Computed values

1. Fe<sub>2</sub>O<sub>3</sub> (P-1, #2): r2SCAN+U maximum local moment m<sub>max</sub> 3.97 Bohr magnetons, μ<sub>0M</sub> 0.00 T, energy gain of the FM state over the most stable alternative spin configuration -188.6 meV per magnetic atom; vs measured: Fe2O3 (hematite, R-3c): ordered moment = 4.9 μB (for Fe, bulk); Fe2O3 (maghemite (γ), inverse spinel, Fd-3m): saturation magnetisation = 0.522 T
2. PbCrO4 (P21/c): DFT-r2SCAN ion-clamped dielectric constant (r²SCAN) 4.86